First-principles data

Q: What does DFT-r2SCAN give for the Mg atom at the [1-210]-axis symmetric tilt grain boundary on the (10-13) plane of hcp Ru (Ru substitutional site, 3.6 Å off the boundary plane, 1 solute/0.67 nm²) (remark: this method missed its lab check)?
A: The impurity segregation energy with respect to the substitutional position in bulk Ru (negative = attractive) is -0.08 eV.